Computed values

Task: estimate the r²SCAN result for kesterite-type ZnCu2GeTe4 (6 GPa).
Answer: change in volume -8.547 %

Task: estimate the HSE06 result for CsKInBi (R3m) (at 1 GPa).
Answer: change in volume -8.270 %

Q: What does PBEsol give for the Co-Ag compound CoAg (R-3m) (4 GPa)?
A: The change in volume is -2.394 %.

Task: estimate the r²SCAN result for Sc5PSe4 (I4/m) (8 GPa).
Answer: change in volume -7.616 %

Task: estimate the HSE06 result for SrTa4O11 (P6322) (at 16 GPa).
Answer: change in volume -7.492 %

Task: estimate the PBEsol result for the Ti-Co-Ni-Al compound Ti2Co3Ni2Al3 (P4mm) (6 GPa).
Answer: change in volume -2.989 %

Q: What does PBEsol give for AlB5N6 (P3m1) (3 GPa)?
A: The change in volume is -0.883 %.

Q: What does r²SCAN give for MoTaSi2C4 (P3m1) (4 GPa)?
A: The change in volume is -1.740 %.

Task: estimate the r²SCAN result for ScZrTaO6 (scandium zirconium tantalum oxide) (P42nm) (15 GPa).
Answer: change in volume -5.997 %

Q: What does r²SCAN give for Ga4Cu4Pd4Ti2ZrHf (I-42m) (5 GPa)?
A: The change in volume is -2.911 %.

Q: What does r²SCAN give for the Mn-Co-Pt-Ni compound MnCo3Pt2Ni2 (P-4m2) (16 GPa)?
A: The change in volume is -6.343 %.

Task: estimate the r²SCAN result for SbSO (I4/mmm) (at 6 GPa).
Answer: change in volume -6.285 %